HSE06 run on elemental silicon (Si), vacancy neighboring a F interstitial (V_Si–F_i), charge -1, spin 1, about C3v symmetry, nucleus: Si with 4 Si at 2.35 to 2.36 Å, 3.89 Å from the atom with the most spin, mean of 3 alike (remark: the isotropic part lacks core polarization) finished: isotropic HFCC of ²⁹Si = -12.4 MHz, silicon-29 dipolar hyperfine coupling constant (A∥ − A_iso)/2 = -1.57 MHz
r²SCAN on HSE06 geometries run on 4H-carborundum (P6_3mc), Fe replacing Si (Fe_Si), 4H polytype, charge +2, spin 1, on the hexagonal site of Si, about C3v symmetry, nucleus: Si with 4 C at 1.87 to 1.92 Å, 3.11 Å from the atom with the most spin, mean of 9 alike (remark: may be spin-contaminated; the isotropic part lacks core polarization) finished: isotropic HFCC of ²⁹Si = -12.0 MHz, silicon-29 dipolar hyperfine coupling constant (A∥ − A_iso)/2 = -1.41 MHz
PBEsol on HSE06 geometries run on low quartz (silicon(IV) oxide), F replacing O neighboring a Si-site vacancy (F_O–V_Si), charge -2, spin 1/2, about C1 symmetry, nucleus: Si with 4 O at 1.61 to 1.62 Å, 4.23 Å from the atom with the most spin (remark: HSE06, which gave the structure, may spread the hole too far; the isotropic part lacks core polarization) finished: isotropic HFCC of ²⁹Si = -5.42 MHz, silicon-29 dipolar hyperfine coupling constant (A∥ − A_iso)/2 = -0.59 MHz
r²SCAN on HSE06 geometries run on β-trisilicon tetranitride (P6_3/m), C replacing Si (C_Si), charge -3, spin 1/2, about C1 symmetry, nucleus: Si with 4 N at 1.73 to 1.77 Å, 3.03 Å from the atom with the most spin (remark: this charge is never the stable one; the isotropic part lacks core polarization) finished: isotropic HFCC of ²⁹Si = -21.8 MHz, silicon-29 dipolar hyperfine coupling constant (A∥ − A_iso)/2 = -2.86 MHz
r²SCAN on HSE06 geometries run on orthorhombic disilicon dinitride oxide (Si2N2O) (Cmc2_1), C replacing N neighboring a N-site vacancy (C_N–V_N), charge +3, spin 1/2, about C1 symmetry, nucleus: Si with 1 O at 1.61 Å, 2 N at 1.71 to 1.72 Å and 1 C at 1.81 Å, 1.81 Å from the atom with the most spin (remark: the isotropic part lacks core polarization) finished: isotropic HFCC of ²⁹Si = 32.1 MHz, silicon-29 dipolar hyperfine coupling constant (A∥ − A_iso)/2 = -0.97 MHz
DD-PBE0 on HSE06 geometries run on zinc-blende Si0.5Ge0.5, Ge-site vacancy neighboring a F interstitial (V_Ge–F_i), an ordered alloy, charge -2, spin 1/2, about Cs symmetry, nucleus: Si with 4 Ge at 2.40 Å, 6.13 Å from the atom with the most spin, mean of 2 alike (remark: the isotropic part lacks core polarization) finished: isotropic HFCC of ²⁹Si = -12.0 MHz, silicon-29 dipolar hyperfine coupling constant (A∥ − A_iso)/2 = -1.19 MHz